r²SCAN+rVV10 gives scandium-doped wurtzite GaN (50% of cation sites) with dopants filling consecutive basal planes in turn (supercell of Ga24Sc24N48, σ_ij = 0 for all components) an a lattice parameter of 3.336 Å and a lattice constant c of 5.309 Å.

r2SCAN gives rock salt-type Al0.67Sc0.33N:Ga (50% of cations) (fully relaxed, single Ga24Sc16Al8N48 SQS) an a lattice parameter of 4.299 Å.